We ran PW91 on the (100) surface of YAlO3 (Pnma) (8.0 Å film) and found that its EA is 2.71 eV.

When hexagonal diamond Si(11-20) (#194) (H-terminated 7.7 Å slab) is calculated with PBE, the EA is 3.23 eV.

When the (010) surface of wolframite InTaO4 (P2/c) (17.4 Å film) is calculated with r2SCAN, the EA is 3.54 eV.

When a sheet of Cd2I3Cl (R-3m) (2 layers) is calculated with MS2, the EA is 4.09 eV.

We ran r2SCAN on a two-dimensional structure of PbCl2 and found that its EA is 4.11 eV.

We ran LDA on the (010) surface of CaCd2C3N6 (C2/m) (5.3 Å film) and found that its EA is 3.07 eV.

We ran PBE on zinc-blende CdTe(110) (7.0 Å thick film) and found that its EA is 3.84 eV. Experiment gives CdTe (cubic, F-43m) an electron affinity of 4.28 eV.

When a two-dimensional structure of WSSe (#8) (2-layer) is calculated with HSE06@PBE, the EA is 3.33 eV.

When Ba2PCl(11-20) (#166) (6.9 Å thick film) is calculated with HSE06@PBE, the EA is 2.05 eV.

When ordered Mg0.5Zn0.5O(010) (#26) (5.6 Å thick film) is calculated with r2SCAN+rVV10, the EA is 2.95 eV.

When SiO2(100) (#33) (10.3 Å thick film) is calculated with PBE, the EA is 4.64 eV. When SiO2 (amorphous) is measured, the electron affinity is 0.9 eV (298 K).

When the (11-20) surface of CuPt-ordered GaAlAs2 (R3m) (4.0 Å film) is calculated with HSE06@PBE, the EA is 3.39 eV.

When the (100) surface of AlTaO4 (C2/m) (5.8 Å film) is calculated with LDA, the EA is 3.75 eV.

We ran PBEsol on SnGeSiN4(100) (#11) (14.2 Å thick film) and found that its EA is 4.93 eV.

We ran r2SCAN+rVV10 on a sheet of GeSn2S3Se3 (Cm) (1 layer) (remark: doubtful) and found that its EA is 5.34 eV.

When a two-dimensional structure of ordered W0.5Mo0.5O3 (#6) (1L nanosheet) is calculated with LDA (remark: doubtful), the EA is 7.37 eV.

When a sheet of In2SeTe is calculated with r2SCAN (remark: doubtful), the EA is 4.15 eV.

We ran r2SCAN on the (100) surface of SiGeO4 (P-421m) (8.7 Å film) and found that its EA is 5.43 eV.

We ran LDA on a two-dimensional structure of 3R-WS2 (1L nanosheet) and found that its EA is 3.94 eV.

We ran PBEsol on the (11-20) surface of Hg2STe (R3m) (4.4 Å film) and found that its EA is 4.01 eV.

We ran LDA on ordered Ge0.8Si0.2(100) (#12) (H-terminated 11.4 Å slab) (remark: doubtful: the cell's symmetry or starting geometry may have kept it from a lower structure) and found that its EA is 3.74 eV.

We ran PBE on a (111)-cut slab of CaF2 (t ≈ 13 Å, outermost F atoms replaced with Cl) and found that its EA is 3.04 eV.

When a two-dimensional structure of H4FeMnO4 (#10) (1L nanosheet) is calculated with PW91 (remark: not the ground state), the EA is 0.85 eV.

When a two-dimensional structure of PtS2 (#164) (3-layer) is calculated with HSEsol, the EA is 4.83 eV.